{"compound": "CH3CH2I* dissociation to CH2CH2I* + H* at the (110) surface of molybdenum", "method": "RPBE//rev-vdW-DF2", "remark": "not checked against measurements", "ΔEr (each adsorbed species calculated separately) [eV]": 0.40}